DFT results

1. Cr2O3(10-11) [R-3c]/Al4CO4(110) [Cmc2_1]: r²SCAN+rVV10 work of separation 1.81 J m-2, minimum distance across the interface d_min 1.81 Å, dipole potential step across the interface -1.36 eV
2. P63/mcm Sc5Si3(10-10) on P-62m TaN(10-10): r²SCAN+rVV10 work of separation 3.88 J m-2, minimum distance across the interface d_min 2.09 Å, ΔΦ (film relative to the substrate) -0.69 eV
3. R-3m RbSmS2(10-14) on Pnma SnSe(100): r²SCAN+rVV10 work of separation 0.52 J m-2, minimum distance across the interface d_min 2.88 Å, dipole potential step across the interface -0.87 eV
4. RuB2(110) (ruthenium diboride type)–Sb(0001) interface: r²SCAN+rVV10 work of separation 1.22 J m-2, work of adhesion (capped at twice the metal surface energy) 0.60 J m-2, wetting angle 0 degrees, interfacial distance 2.12 Å